[DFT-PBEsol] HgLi₂SiSe₂Te₂ (Fmm2): calculated band gap = 0.51 eV